| Formula | Symmetry | Functional | Average volume per atom [Å³ per atom] |
|---|---|---|---|
| Tl3CeNp2S6 (thallium cerium neptunium sulfide) | C2/m | r2SCAN+rVV10 | 27.4 |
| Sc-Cu-In compound Sc4CuIn3 | P4/mmm | r2SCAN | 21.0 |
| Fe-Pd-Pt compound FePdPt2 | R3m | r2SCAN | 14.6 |
| Hg4CdF10 | I4/m | r2SCAN | 14.0 |
| K2ZrRe2N6 | C2/m | r2SCAN | 17.5 |
| TlMnPuSe3 (thallium manganese plutonium selenide) | Cmcm | r2SCAN+rVV10 | 27.9 |
| Ba2Zn3SnGe4 | P-4m2 | r2SCAN | 23.2 |
| Cu-Au-In compound Cu2Au3In | Cmmm | r2SCAN | 16.2 |